Simulation summary

ScCd3 in P63/mmc / r²SCAN / theoretical density 7.53 g/cm³ / energy relative to competing phases -26 meV/atom / crystal binding energy relative to isolated atoms 2.06 eV/atom / density of states at the Fermi level 0.56 per eV per atom